First-principles data

Task: estimate the r²SCAN with HSE06 band edges result for Li on Cd's site in Cu2CdGeTeS3 (Cm).
Answer: charge-state transition level (0/-1) referenced to the VBM 0.05 eV and charge-state transition level (0/-1) under the CBM 1.15 eV

Task: estimate the r2SCAN result for the Sr₂ZnF₆ (011) surface (Cmce) (terminated by a half layer of Sr, with 3 F, a half layer of Sr, ZnF₄ (out of Zn₂F₆) and 2 Sr beneath, from the bulk band edges).
Answer: E_vac − E_CBM -0.16 eV

Task: estimate the r2SCAN result for a dilute Cu dopant in CaPd₂P₂ (I4/mmm) (remark: it replaces Pd).
Answer: dissolution energy at saturation 0.04 eV and ΔV -2.6 Å³ per solute atom

Q: What does r2SCAN give for the PrHo₃S₆ (001) surface (P2₁/m) (S-terminated, with HoS beneath, from the bulk band edges) (remark: 4f levels left out)?
A: The E_vac − E_CBM is 3.96 eV.

Task: estimate the r2SCAN result for the (001) surface of Mg3ZnO4 (P4/mmm) (ending in ZnO over MgO, from the bulk band edges).
Answer: E_vac − E_CBM 1.89 eV

Task: estimate the r²SCAN+rVV10 result for Sr₃CaN₂ (C2/m).
Answer: E_exf 62.9 meV/Å², layer exfoliation energy (ΔE_exf) 256 meV/atom, exfoliation energy from a more stable stacking 63.2 meV/Å², monolayer density of states at the Fermi level 0.47 per eV per atom and work function of the layer 3.56 eV

Task: estimate the HSE06 result for sulfur incorporated on the phosphorus sublattice (SP) in MgP₄ (magnesium tetraphosphide) (P2₁/c) (atomic position 4e: 0.25, 0.21, 0.75).
Answer: charge-state transition level (+1/0) referenced to the VBM 1.13 eV, charge-state transition level (+1/0) under the CBM 0.08 eV, charge-state transition level (0/-1) referenced to the VBM 1.15 eV and charge-state transition level (0/-1) under the CBM 0.05 eV

Q: What does r2SCAN give for a dilute Sc dopant in Ba₄Rh₃NbO₁₂ (R3̄m) (remark: it replaces Nb; with a chemical potential of -9.63 eV for the replaced atom)?
A: The solution energy relative to the elemental solute is -8.51 eV.

Q: What does r²SCAN with HSE06 band edges give for nitrogen incorporated on the oxygen sublattice (NO) in Lu(SeO₃)F (P2₁/m) (Wyckoff 2e, fractional coordinates (0.08, 0.25, 0.47), defect formation energy minimized over allowed chemical potentials)?
A: The formation energy (charge +1, Fermi level at VBM) is 2.41 eV, the formation energy (charge 0, Fermi level at VBM) is 4.25 eV and the formation energy (charge -1, Fermi level at VBM) is 6.62 eV.

Task: estimate the r²SCAN+rVV10 result for a randomly mixed alloy of PbS₀.₃₇₈Se₀.₆₂₂ (Fm3̄m).
Answer: E_f -0.67 eV atom⁻¹

Q: What does HSE06 give for the (010) facet of SrGeO₃ (strontium germanate) (P1̄) (terminated by 3 O, with 2 Sr beneath, from the bulk band edges)?
A: The E_vac − E_CBM is 1.69 eV.

Task: estimate the r2SCAN result for the Sc₂FeRh₅B₂ (110) surface (P4/mbm) (terminated by a half layer of Fe, with ScRh₂ beneath).
Answer: work function φ 4.05 eV

Q: What does r²SCAN with HSE06 band edges give for a native oxygen interstitial (Oᵢ) in MgO (magnesium oxide) (growth conditions giving the lowest defect formation energy) (remark: further charges may be stable)?
A: The formation energy for EF in the middle of the band gap is 3.76 eV.

Q: What does HSE06 give for C₁₆H₂₀Mo₆N₆NiO₂₂ (P1̄)?
A: The calculated monolayer bandgap Eg is 3.49 eV.

Q: What does r²SCAN+rVV10 give for the SrHfSb₂ (101̄4) surface (R3̄m) (Sb-terminated, with SrHf beneath)?
A: The outward displacement of the outermost Sb atoms relative to the slab centre is 0.11 angstrom.

Q: What does RPA+ on r²SCAN's orbitals give for S migration by the vacancy mechanism in SiC (4H, on Si's site, paired with a vacancy of Si, charge +1, unpaired electrons: 1) (remark: r2SCAN's gap at that k-point is only 0.27 eV in one structure, and the RPA is unsure at small gaps; The program warned of lost_moment; this method missed its lab check)?
A: The migration energy within the (0 0 1) plane is 6.15 eV.

Task: estimate the r²SCAN+rVV10 with HSE06 band edges result for oxygen incorporated on the antimony sublattice (OSb) in InSb (indium antimonide) (growth conditions giving the lowest defect formation energy).
Answer: formation energy (charge -1, Fermi level at VBM) 2.63 eV and formation energy (charge -2, Fermi level at VBM) 3.63 eV

Q: What does r2SCAN give for spinel MnSc₂Se₄?
A: The energy above the ground-state hull is 0.0 meV/atom, the cohesive energy per atom is 4.74 eV atom⁻¹ and the density is 4.45 g/cm3.

Q: What does r2SCAN give for a neutral vacancy on the nickel sublattice (VNi) in YNiIn₂ (Cmcm) (Ni-rich)?
A: The defect formation enthalpy ΔHf is 1.13 eV.

Task: estimate the r2SCAN result for the Heusler Co₂ZrSn (111) surface (Fm3̄m) (terminated by a half layer of Co, with Zr beneath).
Answer: work function φ 3.83 eV

Task: estimate the r2SCAN result for the AgAlSeS (110) surface (Cc) (S-terminated, with Al beneath, from the bulk band edges).
Answer: IP 6.23 eV

Task: estimate the HSE06 result for Lu on Hf's site next to S on O's site in monoclinic HfO2 (P21/c) (remark: a level of Lu_Hf–S_O may be missing).
Answer: binding energy (> 0 is attractive) for EF at midgap 0.19 eV, binding energy (> 0 is attractive) for EF at the CBM 0.07 eV and binding energy (> 0 is attractive) for neutral defects 1.59 eV

Q: What does r²SCAN with HSE06 band edges give for a vacancy on the zinc sublattice (VZn) in Ca₂ZnN₂ (I4/mmm)?
A: The charge-state transition level (+3/+2) referenced to the VBM is 0.07 eV, the charge-state transition level (+3/+2) under the CBM is 1.57 eV, the charge-state transition level (+2/+1) referenced to the VBM is 1.15 eV and the charge-state transition level (+2/+1) under the CBM is 0.50 eV.

Task: estimate the r²SCAN+rVV10 with HSE06 band edges result for carbon incorporated on the phosphorus sublattice (CP) in In₄AsP₃ (P4̄3m) (growth conditions giving the lowest defect formation energy).
Answer: formation energy (charge 0, Fermi level at VBM) 2.97 eV and formation energy (charge -1, Fermi level at VBM) 3.01 eV